Simulation summary

MS1 gives ordered AgAlTe₀.₅Se₁.₅ (#6) an energy of mixing ΔE_mix (reference states: AgAlTe₂ and AgAlSe₂, both in space group Pmn21) of 12.35 meV/atom.